Simulation summary

Te4O9 (R-3) | HSE06+D3(BJ) | computed band gap 3.57 eV
L12 NiAu3 (Pm-3m) | HSE12s | computed band gap 0.00 eV
ScKFr2I6 (Fm-3m), same cell size and shape as Fr2KYI6 | HSE06 | computed band gap 3.53 eV
TaTiW2 (Fm-3m) | PBEsol+SOC | computed band gap 0.00 eV